Calculated properties

[DFT-PBEsol] copper [Fm-3m], random substitution of copper by sulfur, defect-to-lattice-site ratio 12.0:100: density of states at the Fermi level = 0.27 states/(eV atom)
[DFT-r2SCAN] Al3Ir [P63/mmc], suspended (10-10)-oriented film, 0.46 nm in thickness,, 4-atomic-layer slab with two Al-terminated surfaces (remark: partly reconstructed from the ideal cut): density of states at the Fermi level = 0.412 states/(eV atom)
[RPBE on rescaled r2SCAN geometries] ditantalum nitride [P-3m1], freestanding [10-10]-oriented nanowire, 0.62 nm in diameter,, Ta8N4 per period, 12 atoms in total: density of states at the Fermi level = 0.776 states/(eV atom)
[r2SCAN on rescaled PBEsol geometries] nickel [Fm-3m], freestanding [100]-oriented nanowire, 0.59 nm in diameter,, 9 atoms in one repeat length: density of states at the Fermi level = 1.12 states/(eV atom)
[PBEsol + non-self-consistent spin-orbit coupling on rescaled r2SCAN geometries] tantalum disilicide [P6222], suspended (10-11)-oriented film, 1.13 nm in thickness,, 29 atomic planes thick, silicon outermost on each side, initially 0.67 Å from the silicon plane beneath: density of states at the Fermi level = 0.475 states/(eV atom)
[DFT-r2SCAN] osmium monosilicide [Pm-3m], suspended (110)-oriented film, 3.95 nm in thickness,, thickness of 19 atomic planes: density of states at the Fermi level = 0.201 states/(eV atom)
[DFT-r2SCAN] OsAl [Pm-3m], free-standing 0.59 nm diameter [100] nanowire, 6 atoms per repeat, as Al3Os3 (remark: magnetic here, unlike the bulk, perhaps spuriously; its moments gain little, and may vanish with more k-points): density of states at the Fermi level = 0.651 states/(eV atom)
[DFT-PBEsol] Co [Fm-3m], free-standing 0.99 nm diameter [110] nanowire, 18 atoms per repeat (remark: a lower magnetic state may have been missed): density of states at the Fermi level = 1.07 states/(eV atom)
[PBEsol on rescaled r2SCAN geometries] tungsten [Im-3m], suspended (110)-oriented film, 1.12 nm in thickness,, 5-atomic-layer slab, ordered F adsorption on the top side at a coverage of 7 × 10¹⁴ atoms/cm²: density of states at the Fermi level (per atom of the conductor) = 0.642 states/(eV atom)
[r2SCAN on PBEsol geometries] Ru45W30N25 in the amorphous state, melt-quench model (remark: a learned potential made the glass): density of states at the Fermi level = 0.60 states/(eV atom)
[DFT-PBEsol] nickel monosilicide [Pnma], random substitution of silicon by fluorine, c = 12.0/100 per lattice site, or 24% relative to Si sites only (remark: the lattice partly rebuilt itself on relaxing; a cell changed shape, which a film might not allow; not fully relaxed): density of states at the Fermi level = 0.40 states/(eV atom)
[RPBE on rescaled r2SCAN geometries] Cu3Al [Pmmn], free-standing 0.63 nm thick (100) film, with the a axis shorter than b, 3 atomic layers: density of states at the Fermi level = 0.405 states/(eV atom)
[LDA on PBEsol geometries] zirconium trialuminide [I4/mmm], random substitution of zirconium by chlorine, D0₂₃-type, 5.8 in every 100 lattice sites, corresponding to 23% of the zirconium sites (remark: many defects may have changed form on relaxing): density of states at the Fermi level = 0.29 states/(eV atom)
[PBEsol + non-self-consistent spin-orbit coupling on rescaled r2SCAN geometries] palladium monosilicide [Pnma], suspended (010)-oriented film, 0.52 nm in thickness,, thickness of 3 atomic planes: density of states at the Fermi level = 0.342 states/(eV atom)
[RPBE on rescaled r2SCAN geometries] trimolybdenum silicide [Pm-3n], freestanding [111]-oriented nanowire, 0.59 nm in diameter,, Mo12Si4 per period, 16 atoms in total (remark: functionals differ widely on its moments): density of states at the Fermi level (broadened, with the Fermi level inside its gap) = 0.343 states/(eV atom)
[DFT-r2SCAN] Al2Sc [Fd-3m], free-standing 1.69 nm thick (110) film, 13 atomic layers, both faces Al-terminated: density of states at the Fermi level = 0.565 states/(eV atom)
[LDA on PBEsol geometries] amorphous Ti72Si18C10, melt-quenched (remark: a learned potential made the glass): density of states at the Fermi level = 1.0 states/(eV atom)
[LDA on PBEsol geometries] titanium disilicide [Fddd], random substitution of titanium by ruthenium, c = 11.9/100 per lattice site, or 36% relative to Ti sites only: density of states at the Fermi level = 0.35 states/(eV atom)
[PBEsol on rescaled r2SCAN geometries] Pt2Al3 [P-3m1], free-standing 0.81 nm diameter [0001] nanowire, 17 atoms per repeat, as Al10Pt7: density of states at the Fermi level = 0.497 states/(eV atom)
[RPBE on rescaled r2SCAN geometries] scandium trialuminide [Pm-3m], freestanding [110]-oriented nanowire, 2.03 nm in diameter,, Al82Sc28 per period, 110 atoms in total (remark: a slightly lower magnetic state may exist): density of states at the Fermi level = 0.581 states/(eV atom)
[LDA on PBEsol geometries] ruthenium [P63/mmc], random substitution of ruthenium by magnesium, defect-to-lattice-site ratio 12.0:100: density of states at the Fermi level = 0.87 states/(eV atom)
[r2SCAN on PBEsol geometries] iridium [Fm-3m], random substitution of iridium by argon, defect-to-lattice-site ratio 5.8:100: density of states at the Fermi level = 0.92 states/(eV atom)
[DFT-PBEsol] dicobalt silicide [Pnma], Co lattice sites left vacant at random, 12.0 per 100 lattice sites, i.e. 18% of the Co sublattice, ferromagnetic initialization (remark: any ferromagnetism of this host is weak, and may not be real; a cell changed shape, which a film might not allow): density of states at the Fermi level = 0.85 states/(eV atom)
[RPBE on rescaled r2SCAN geometries] vanadium disilicide [P6222], freestanding [2-1-10]-oriented nanowire, 1.17 nm in diameter,, V13Si26 per period, 39 atoms in total (remark: partly reconstructed from the ideal cut): density of states at the Fermi level = 0.512 states/(eV atom)